cubic Ti3Ga (Pm-3n, cubic), neutral Ga_Ti, 32-atom cell
functional: HSE
density of states N(E) averaged over approximately E_F ± 0.4 eV: 0.846 states/eV per atom

tetragonal CaCoSb2 (P4/nmm, tetragonal), Mn_Co, 1 in 8
functional: r²SCAN
density of states N(E) averaged over approximately E_F ± 0.4 eV: 0.489 states/eV per atom
spin polarisation near the Fermi level: -5.88 %
M_tot per cell: 13.73 μB
largest single-site spin moment (m_max): 3.970 μB

monoclinic ordered PtSSe0.5Te0.5 (Cm, monoclinic), Cr_Pt (next to 1 S, 2 Se and 3 Te), 1 in 12
functional: LDA
density of states N(E) averaged over approximately E_F ± 0.4 eV: 0.224 states/eV per atom
spin polarisation near the Fermi level: 7.77 %
M_tot per cell: 2.91 μB
largest single-site spin moment (m_max): 2.804 μB

triclinic Ge6SiC (P1, triclinic), neutral Va_Ge (site 6 of 6), 32-atom cell
functional: BEEF-vdW
density of states N(E) averaged over approximately E_F ± 0.4 eV: 0.232 states/eV per atom

triclinic Ca2Rh2As (P-1, triclinic), P_As, 1 in 6
functional: WC
density of states N(E) averaged over approximately E_F ± 0.4 eV: 0.366 states/eV per atom

monoclinic YRh2NiB (P2/m, monoclinic)
functional: HSE12
density of states N(E) averaged over approximately E_F ± 0.4 eV: 0.066 states/eV per atom

In9GaSn2 (Pmmm)
functional: LDA
remark: doubtful: the k-mesh, or the interpolation on it, may be too coarse
density of states N(E) averaged over approximately E_F ± 0.4 eV: 0.389 states/eV per atom

Ir2NiCu2Al3 (Cmm2)
functional: BLYP
density of states N(E) averaged over approximately E_F ± 0.4 eV: 0.515 states/eV per atom

tetragonal Ti2NbSn (P4/mmm, tetragonal), Mo_Ti, 1 in 16
functional: r2SCAN+SOC
density of states N(E) averaged over approximately E_F ± 0.4 eV: 0.766 states/eV per atom

Pt4AuCu (P4/mmm), neutral Au vacancy, 24-atom cell
functional: r2SCAN+SOC
density of states N(E) averaged over approximately E_F ± 0.4 eV: 1.000 states/eV per atom

tetragonal CeSi2 (I4_1/amd, tetragonal), Ge_Si, 1 in 20
functional: GGA-PBEsol
density of states N(E) averaged over approximately E_F ± 0.4 eV: 2.035 states/eV per atom

rhombohedral Al3B4N6As (R3m, rhombohedral)
functional: MS0
density of states N(E) averaged over approximately E_F ± 0.4 eV: 0.051 states/eV per atom